DFT results

[HSE06 hybrid DFT] monoclinic HfO2 (P21/c), Si on Hf's site next to Zr on Hf's site, charge -1, spin 1/2, about C1 symmetry, nucleus: O with 1 Si at 1.70 Å, 1 Hf at 2.12 Å and 1 Zr at 2.14 Å, 1.7 Å from the atom with the most spin: principal component of A(¹⁷O) with the smallest absolute value = -23.7 MHz, intermediate-magnitude principal value of the ¹⁷O hyperfine tensor = -24.3 MHz, ¹⁷O A-tensor eigenvalue of largest magnitude = -47.1 MHz, core-polarization contribution to the ¹⁷O isotropic hyperfine coupling constant = 5.54 MHz
[HSE06 hybrid DFT] monoclinic ZrO2 (P21/c), Cl on O's site next to interstitial H, charge +1, spin 1/2, on the O site with 3 Zr at a mean 2.09 Å, about C1 symmetry, nucleus: O with 4 Zr at 2.15 to 2.25 Å, 2.17 Å from the atom with the most spin (remark: this charge is never the stable one): principal component of A(¹⁷O) with the smallest absolute value = 2.73 MHz, intermediate-magnitude principal value of the ¹⁷O hyperfine tensor = 4.13 MHz, ¹⁷O A-tensor eigenvalue of largest magnitude = -5.98 MHz, core-polarization contribution to the ¹⁷O isotropic hyperfine coupling constant = 0.96 MHz
[HSE06 hybrid DFT] ordered Hf0.5Zr0.5O2 (Pc), Hf-site Co (CoHf), polar orthorhombic phase, Hf and Zr in alternate (001) planes, charge -2, spin 3/2, about C1 symmetry, nucleus: O with 2 Zr at 2.08 to 2.20 Å, 1 Hf at 2.16 Å and 1 Co at 2.28 Å, 2.28 Å from the atom with the most spin: principal component of A(¹⁷O) with the smallest absolute value = -5.78 MHz, intermediate-magnitude principal value of the ¹⁷O hyperfine tensor = -5.92 MHz, ¹⁷O A-tensor eigenvalue of largest magnitude = -12.3 MHz, core-polarization contribution to the ¹⁷O isotropic hyperfine coupling constant = 1.06 MHz
[HSE06 hybrid DFT] α-Al2O3 (R-3c), C on Al's site next to Ca on Al's site, charge -1, spin 1/2, about C1 symmetry, nucleus: O with 3 Al at 1.78 to 1.85 Å, 2.48 Å from the atom with the most spin: principal component of A(¹⁷O) with the smallest absolute value = -11.0 MHz, intermediate-magnitude principal value of the ¹⁷O hyperfine tensor = -11.1 MHz, ¹⁷O A-tensor eigenvalue of largest magnitude = -25.2 MHz, core-polarization contribution to the ¹⁷O isotropic hyperfine coupling constant = 3.25 MHz